Simulation summary

Within r²SCAN-D4//ωB97X-D3(BJ), the gas-phase ion-pair formation e⁻ + SnH(NMe2)2 → SnH(NMe2)⁺ + NMe2⁻ + e⁻ (remark: not checked against measurements) is found to have a reaction threshold energy from thermochemistry at 0 K of 8.20 eV. Within r²SCAN-D4//ωB97X-D3(BJ), the gas-phase dissociative electron attachment e⁻ + Hf(NMe2)3(OH) → Hf(NMe2)3 + OH⁻ (remark: not checked against measurements) is found to have a reaction threshold energy from thermochemistry at 0 K of 4.02 eV. Within PBE0-D3(BJ)//ωB97X-D3(BJ), the gas-phase dissociative electron attachment e⁻ + CpH → Cp + H⁻ (parent molecule: cyclopentadiene) (remark: not checked against measurements) is found to have a reaction threshold energy from thermochemistry at 0 K of 2.73 eV. the gas-phase DEA channel MoCl(CO)₅ + e⁻ → MoCl(CO)₄⁻ + CO was studied in r²SCAN-D4//ωB97X-D3(BJ) (remark: not checked against measurements), where its reaction threshold energy from thermochemistry at 0 K equals -2.39 eV. Within ωB97M-V//ωB97X-D3(BJ), the gas-phase dissociative ionization e⁻ + [ZnF2]2 → ZnF2⁺ + ZnF2 + 2 e⁻ (remark: not checked against measurements) is found to have a reaction threshold energy from thermochemistry at 0 K of 14.96 eV. the gas-phase dissociative electron attachment e⁻ + Co(CO)(NO)(NCMe) → Co(CO)(NCMe)⁻ + NO (NCMe: acetonitrile) was studied in r²SCAN-D4//ωB97X-D3(BJ) (remark: not checked against measurements; a ground state's spin is unsure), where its reaction threshold energy from thermochemistry at 0 K equals 1.55 eV. Within B2GP-PLYP-D3(BJ)//ωB97X-D3(BJ), the gas-phase DI process e⁻ + IrO(OH) → 2e⁻ + IrO⁺ + OH (remark: not checked against measurements) is found to have a reaction threshold energy from thermochemistry at 0 K of 14.13 eV. Within ωB97M-V//ωB97X-D3(BJ), the gas-phase dissociative ionization e⁻ + RuCpH(CO) → RuCp(CO) + H⁺ + 2 e⁻ (remark: not checked against measurements) is found to have a reaction threshold energy from thermochemistry at 0 K of 16.44 eV. dissociative electron ionisation of an isolated InF₂ molecule giving neutral InF, F⁺ and 2 outgoing electrons was studied in ωB97M-V//ωB97X-D3(BJ) (remark: not checked against measurements), where its reaction threshold energy from thermochemistry at 0 K equals 19.98 eV. dissociative electron ionisation of an isolated VO(NH₂) molecule giving neutral V(NH₂), O⁺ and 2 outgoing electrons was studied in B2GP-PLYP-D3(BJ)//ωB97X-D3(BJ) (remark: not checked against measurements), where its reaction threshold energy from thermochemistry at 0 K equals 20.14 eV. Within CCSD(T)//ωB97X-D3(BJ), the formation of the HfH₂⁺/H⁻ ion pair in electron collisions with free HfH₃ molecules (remark: not checked against measurements) is found to have a reaction threshold energy from thermochemistry at 0 K of 9.48 eV. the gas-phase dissociative ionization e⁻ + CoCp(NH3) → CoCp⁺ + NH3 + 2 e⁻ was studied in PBE0-D3(BJ)//ωB97X-D3(BJ) (remark: not checked against measurements), where its reaction threshold energy from thermochemistry at 0 K equals 7.95 eV. Within PBE0-D3(BJ)//ωB97X-D3(BJ), the gas-phase dissociative ionization e⁻ + TaCl4(NEtMe) → TaCl4⁺ + NEtMe + 2 e⁻ (remark: not checked against measurements) is found to have a reaction threshold energy from thermochemistry at 0 K of 10.31 eV. Within r²SCAN-D4//ωB97X-D3(BJ), the gas-phase dissociative ionization e⁻ + SnH2(OMe2) → SnH2⁺ (as loosely held pieces) + Me2O + 2 e⁻ (remark: not checked against measurements) is found to have a reaction threshold energy from thermochemistry at 0 K of 8.50 eV. Within ωB97M-V//ωB97X-D3(BJ), the gas-phase ion-pair formation e⁻ + GeF2Br → GeF2⁺ + Br⁻ + e⁻ (remark: not checked against measurements) is found to have a reaction threshold energy from thermochemistry at 0 K of 9.25 eV. Within ωB97M-V//ωB97X-D3(BJ), the formation of the AlF₂⁺/O⁻ ion pair in electron collisions with free AlOF₂ molecules (remark: not checked against measurements) is found to have a reaction threshold energy from thermochemistry at 0 K of 11.74 eV. Within CCSD(T)//ωB97X-D3(BJ), the gas-phase dissociative electron attachment e⁻ + PH2(NEt2) → PH(NEt2) + H⁻ (remark: not checked against measurements) is found to have a reaction threshold energy from thermochemistry at 0 K of 2.38 eV. Within B2GP-PLYP-D3(BJ)//ωB97X-D3(BJ), the gas-phase dissociative electron attachment e⁻ + SiMe3(NHSiMe3) → SiMe2(NHSiMe3)⁻ + CH3 (remark: not checked against measurements) is found to have a reaction threshold energy from thermochemistry at 0 K of 2.91 eV. Within ωB97M-V//ωB97X-D3(BJ), electron-impact ion-pair formation from gas-phase Ta(SH)₅ yielding Ta(SH)₄⁺ and SH⁻ (remark: not checked against measurements) is found to have a reaction threshold energy from thermochemistry at 0 K of 7.10 eV. the gas-phase EI fragmentation SiHCl₂I + e⁻ → [SiHCl₂]⁺ + I + 2e⁻ was studied in CCSD(T)//ωB97X-D3(BJ) (remark: not checked against measurements), where its reaction threshold energy from thermochemistry at 0 K equals 10.88 eV. Within ωB97M-V//ωB97X-D3(BJ), the gas-phase dissociative ionization e⁻ + Ti(OMe)4 → Ti(OMe)3 + OCH3⁺ (rearranged) + 2 e⁻ (remark: not checked against measurements) is found to have a reaction threshold energy from thermochemistry at 0 K of 10.98 eV. the gas-phase dissociative electron attachment e⁻ + BMe3 → BMe2 + CH3⁻ was studied in CCSD(T)//ωB97X-D3(BJ) (remark: not checked against measurements), where its reaction threshold energy from thermochemistry at 0 K equals 4.35 eV. the gas-phase dissociative ionization e⁻ + ZnMeEt → ZnEt + CH3⁺ + 2 e⁻ was studied in ωB97M-V//ωB97X-D3(BJ) (remark: not checked against measurements), where its reaction threshold energy from thermochemistry at 0 K equals 12.85 eV. Within CCSD(T)//ωB97X-D3(BJ), the gas-phase dissociative ionization e⁻ + SnH3(SiMe3) → SnH3 + SiMe3⁺ + 2 e⁻ (remark: not checked against measurements) is found to have a reaction threshold energy from thermochemistry at 0 K of 9.23 eV. Within B2GP-PLYP-D3(BJ)//ωB97X-D3(BJ), the gas-phase dissociative ionization e⁻ + ZnHEt → ZnEt⁺ + H + 2 e⁻ (remark: not checked against measurements) is found to have a reaction threshold energy from thermochemistry at 0 K of 10.14 eV. Within ωB97M-V//ωB97X-D3(BJ), the formation of the AsBr₂⁺/Br⁻ ion pair in electron collisions with free AsBr₃ molecules (remark: not checked against measurements) is found to have a reaction threshold energy from thermochemistry at 0 K of 7.62 eV. Within PBE0-D3(BJ)//ωB97X-D3(BJ), the gas-phase dissociative ionization e⁻ + CHF2CHF → CHF2CH + F⁺ + 2 e⁻ (parent molecule: 1,2,2-trifluoroethyl radical) (remark: not checked against measurements) is found to have a reaction threshold energy from thermochemistry at 0 K of 22.58 eV. Within PBE0-D3(BJ)//ωB97X-D3(BJ), the gas-phase dissociative ionization e⁻ + Se(NH2)(NEtMe) → Se(NEtMe)⁺ + NH2 + 2 e⁻ (remark: not checked against measurements) is found to have a reaction threshold energy from thermochemistry at 0 K of 9.77 eV. the gas-phase dissociative electron attachment e⁻ + Si(OEt) → Si⁻ + OEt was studied in B2GP-PLYP-D3(BJ)//ωB97X-D3(BJ) (remark: not checked against measurements; a structure keeps a stray imaginary mode), where its reaction threshold energy from thermochemistry at 0 K equals 3.30 eV. Within PBE0-D3(BJ)//ωB97X-D3(BJ), the gas-phase dissociative electron attachment e⁻ + TiH3Cl → TiH2Cl + H⁻ (remark: not checked against measurements) is found to have a reaction threshold energy from thermochemistry at 0 K of 1.58 eV. Within ωB97M-V//ωB97X-D3(BJ), the gas-phase dissociative ionization e⁻ + APTES → Si(OEt)3 + NH2CH2CH2CH2⁺ (rearranged) + 2 e⁻ (parent molecule: (3-aminopropyl)triethoxysilane) (remark: not checked against measurements) is found to have a reaction threshold energy from thermochemistry at 0 K of 9.86 eV. Within ωB97M-V//ωB97X-D3(BJ), the gas-phase dissociative electron attachment e⁻ + Si(allyl)Cl3 → SiCl3⁻ + allyl (remark: not checked against measurements) is found to have a reaction threshold energy from thermochemistry at 0 K of 0.34 eV.